Simulation summary

At the PBE level, Zr2PtNiSi4 (space group Pm) (+2% biaxial strain in the (001) plane) shows a longest Ni–X distance (X = first-shell neighbor) of 2.884 angstrom and a perpendicular strain ε_⊥ along the (001) normal of -2.047 %.
At the PET-OMAD-S (machine-learned potential) level, wurtzite Si0.5Ge0.5 (space group P6_3mc) shows a bulk modulus K of 77 GPa.